Formula	Space group	System	Method	Remark	Magnetic moment [μB per atom]
trigonal Mn2GeI6	P-31m	sheet, 1L nanosheet	PBEsol+SOC	not the ground state	1.11
hexagonal Cr4AlGeC2(11-20) surface	P-6m2	4.3 Å thin film	DFT-HSE06	-	1.40
Fe2Pt2PdNi3	C2/m	-	DFT-PBEsol	-	1.18
orthorhombic CrGa2Sb2(010) surface	Ibam	5.8 Å thin film	DFT-HSE06	-	0.59
orthorhombic Co2C(110) surface	Pnnm	12.2 Å thin film	BEEF-vdW	-	0.19
MoFe4	I4/m	(101) surface, 7.9 Å film	optPBE-vdW	doubtful	1.76
orthorhombic Rh3Cu3Ni2	Amm2	-	DFT-r2SCAN	doubtful	0.50
Co6Ni3Cu	Amm2	-	DFT-r2SCAN	-	1.33
monoclinic Fe4ZnGa(110) surface	C2/m	10.5 Å thin film	DFT-PBEsol	-	1.56
VMnAl2	F-43m	(110) surface, 16.6 Å film	r²SCAN+rVV10	doubtful	0.14
triclinic MnTa2F12	P-1	sheet, 1L nanosheet	DFT-HSE06	-	0.33
trigonal UV2O6	P-31m	-	OFR2	-	0.44